{"compound": "low-density amorphous SiO2", "system": "one CO2 molecule, guest stationary in the most stable position of one cell, its centre 3.18 Å from the nearest atom of the empty glass, nearest guest–host pair O–O at 2.97 Å", "method": "r²SCAN+rVV10", "remark": "the glass is a bond-switching model", "rigid-host harmonic ω_max of the guest [cm⁻¹]": 2410, "2nd highest harmonic normal-mode frequency of the gas species with the glass network fixed [cm⁻¹]": 1350, "3rd highest harmonic normal-mode frequency of the gas species with the glass network fixed [cm⁻¹]": 640, "4th highest harmonic frequency of the guest (host atoms fixed) [cm⁻¹]": 640, "5th highest harmonic frequency of the guest (host atoms fixed) [cm⁻¹]": 100, "6th highest harmonic frequency of the guest (host atoms fixed) [cm⁻¹]": 70}
{"compound": "organosilicate glass (SiCOH) with CH3/Si = 2/3 (Si27C18O45H54 model)", "system": "one Ar atom, transition-state structure in one cell's limiting constriction, whose centre lies 1.8 Å from the nearest atom of the undistorted network, shortest contact 2.74 Å from guest Ar to host H", "method": "r²SCAN+rVV10", "remark": "the glass is a bond-switching model", "rigid-host harmonic ω_max of the guest [cm⁻¹]": 110, "2nd highest harmonic normal-mode frequency of the gas species with the glass network fixed [cm⁻¹]": 60}